Formula	Space group	System	measured	Method	Remark	Result
calcium tin sulfide (CaSnS₂)	P4/mmm	-	-	DFT-r2SCAN	-	V/N 23.9 A^3/atom
intermetallic TaWTi	Amm2	on the lattice of TaWMo	-	DFT-r2SCAN	-	EPC constant λ 0.710; electronic MFP λe (T = 300 K) 3.681 nm
lutetium bismuth oxide (LuBiO₃)	R3̄	at 2 GPa	-	DFT-r2SCAN	-	lowest zone-center optical phonon frequency (negative if imaginary) 103.2 cm^-1; mean clamped-ion dielectric constant 5.135; mean long-wavelength refractive index 2.266; ne − no -0.054
NbPdGe	I4/mmm	-	-	vdW-DF-cx	-	V/N 15.8 A^3/atom
lanthanum palladium arsenide (LaPdAs)	F4̄3m	on the lattice of LaPdSb	-	AM05	-	theoretical minimum direct energy gap 0.280 eV
Ni₄AuPdRh₂Ge₄	I4mm	-0.8% biaxial strain in the (001) plane	-	DFT-HSE06	-	V/N 13.2 A^3/atom
Co2NiPt2Cu	I4/mmm	-	-	PET-OMat-S (machine-learned potential)	-	isotropic shear modulus μ (Hill approximation) 85.24 GPa; Hill Young's modulus EH 220.2 GPa; maximum zone-centre vibrational frequency of the computational cell 248.2 cm^-1; energy of mixing ΔE_mix (reference states: Co₂Pt₃Cu and Co₂Ni₃Cu, both in space group P4/mmm) -8.088 meV per atom; Poisson's ratio from the Hill-averaged bulk and shear moduli 0.291; longitudinal wave velocity of the polycrystalline aggregate 4.603 km/s
zirconium palladium nickel silicide (ZrPdNiSi₂)	I4̄m2	-	-	DFT-PBEsol	without LO-TO splitting	highest-frequency Γ mode without LO–TO splitting 521 cm^-1
ordered Ge₀.₂₅Sn₀.₇₅O₂	Pmmm	-	-	DFT-PBEsol	without LO-TO splitting	highest-frequency Γ mode without LO–TO splitting 792 cm^-1
HgCdSeTe	R3m	+2% biaxial strain in the (0001) plane	-	DFT-r2SCAN	-	E_strained − E_unstrained 6.060 meV per atom; mean in-plane normal stress in the tension-positive convention 1.480 GPa
Mg2Pd3Ga	P-3m1	-	-	r²SCAN-L	-	electronic density of states near the Fermi level (within about 0.2 eV) 0.394 states/eV per atom
S	Cmcm	at 6 GPa	S (native sulfur, Fddd) at ambient pressure: band gap 2.6 eV (approximate)	HSE06+D3	-	theoretical band gap 1.23 eV